When O on As's site in BaSr2As2 (P-3m1) (in the growth that favours it most) is calculated with r2SCAN+rVV10 with HSE06 band edges, the formation energy ΔEf with the Fermi level at the center of the bandgap is 1.32 eV.
When a random alloy of In0.75Y0.25N (P63mc) is calculated with DFT (r2SCAN), the average In–N nearest-neighbor distance is 2.17 angstrom and the average Y–N nearest-neighbor distance is 2.25 angstrom.
We ran DFT (r2SCAN) on the Sc2CuAl(110) surface (P4/mmm) (outermost layer Sc2CuAl, subsurface Sc2CuAl) and found that its E_vac − EF is 3.76 eV.
We ran r2SCAN+rVV10 on a randomly substituted solid solution of CdS0.114Te0.886 (F-43m) and found that its E_mix is 10.1 meV per atom, its interaction parameter Ω is 0.200 eV per shared site, its mass density is 5.71 g cm⁻³ and its excess volume relative to Vegard's law is -0.3 %.
When the Ag vacancy (V_Ag) in BaAg2S2 (P-3m1) (at the chemical potential limit most favorable to the defect) is calculated with r2SCAN with HSE06 band edges, the formation energy at the VBM for charge state 0 is 1.20 eV and the formation energy at the VBM for charge state -1 is 1.25 eV.
When Ni on Mg's site in MgCd4S5 (I-4) is calculated with r2SCAN+rVV10 with HSE06 band edges, the (+/0) charge transition level above the VBM is 0.62 eV, the (+/0) charge transition level below the CBM is 1.96 eV, the (0/-) charge transition level above the VBM is 2.42 eV and the (0/-) charge transition level below the CBM is 0.16 eV.
When the NbIrGe(210) surface (Pnma) (outermost layer Ge, subsurface Nb) is calculated with DFT (r2SCAN), the outward relaxation of surface Ge atoms relative to the slab center is 0.04 angstrom.
We ran DFT (r2SCAN) on Ge migration by the vacancy mechanism in TiC (Fm-3m) (rock-salt, on Ti's site, paired with a vacancy of Ti) (remark: The search reached its limit of time before it had tried every likely hop, so a lower path is likelier than usual; The C atoms round a vacancy of Ti can bond to each other in many ways, of which a search meets only some) and found that its 3D migration barrier is 4.10 eV and its highest saddle-point energy for solute jumps is 2.21 eV.
We ran DFT (r2SCAN) on the Nb3B2(110) surface (P4/mbm) (outermost layer a half-occupied layer of Nb, subsurface Nb) and found that its outward relaxation of surface Nb atoms relative to the slab center is -0.10 angstrom.
When S migration by the interstitial mechanism in Al2O3 (corundum, charge -2) is calculated with hybrid DFT (HSE06) (remark: this method missed its lab check), the 3D migration barrier is 2.34 eV.
We ran hybrid DFT (HSE06) on Cl on the O site (Cl_O) in CaZnO2 (Pna21) (at (0.1, 0.14, 0.45), Wyckoff 4a) and found that its (+/0) charge transition level above the VBM is 3.77 eV and its (+/0) charge transition level below the CBM is 0.07 eV.
We ran r2SCAN+rVV10 on the CdAlAsSe(11-20) surface (R3m) (outermost layer CdAlAsSe, subsurface CdAlAsSe) and found that its outward relaxation of surface As atoms relative to the slab center is 0.13 angstrom, its outward relaxation of surface Al atoms relative to the slab center is -0.56 angstrom, its outward relaxation of surface Cd atoms relative to the slab center is -0.34 angstrom and its outward relaxation of surface Se atoms relative to the slab center is 0.34 angstrom.
When the (011) surface of zirconium selenite (Zr(SeO3)2) (P21/c) (outermost layer O, subsurface Se and O, from the bulk band edges) is calculated with hybrid DFT (HSE06), the valence band maximum below the vacuum level is 8.83 eV.
When an electron trapped by its own lattice distortion in alpha-germanium monosulfide is calculated with r2SCAN+rVV10 (remark: no self-trapped carrier was found), the energy gain of the trapped state over the delocalized state is 0.00 eV.
When the Ag vacancy (V_Ag) in orthorhombic CsAgCl2 is calculated with r2SCAN+rVV10 with HSE06 band edges (remark: further charges may be stable), the number of unpaired electrons (q = 0) is 1 and the number of unpaired electrons (q = -1) is 0.00.
When the BiSbSe3(103) surface (Pnma) (outermost layer Se, subsurface Se, Se, BiSb (out of BiSbSe) and BiSbSe, from the bulk band edges) is calculated with hybrid DFT (HSE06), the valence band maximum below the vacuum level is 5.56 eV.